Compound  Case  Method  Remark  Result
gaseous Se(SiMe3)2  name: bis(trimethylsilyl)selenium  ωB97M-V//ωB97X-D3(BJ)  the ion is at best metastable  weight of Si-centered 3p orbitals in the relaxed anion's excess-electron orbital 38 %; weight of Se-centered 4p orbitals in the relaxed anion's excess-electron orbital 26 %; weight of Si-centered 3s orbitals in the relaxed anion's excess-electron orbital 16 %; weight of H-centered 1s orbitals in the relaxed anion's excess-electron orbital 6 %; weight of C-centered 2p orbitals in the relaxed anion's excess-electron orbital 6 %; added-electron orbital character not attributable to occupied free-atom shells (geometry-optimized anion) 5 %
gaseous Si(NH2)(NMe2)2  name: amidobis(dimethylamido)silicon  ωB97M-V//ωB97X-D3(BJ)  -  weight of Si-centered 3p orbitals in the relaxed anion's excess-electron orbital 43 %; weight of N-centered 2p orbitals in the relaxed anion's excess-electron orbital 22 %; weight of Si-centered 3s orbitals in the relaxed anion's excess-electron orbital 20 %; weight of H-centered 1s orbitals in the relaxed anion's excess-electron orbital 7 %; r.m.s. radius of the attached electron's orbital in the geometry-optimised anion 2.0 Å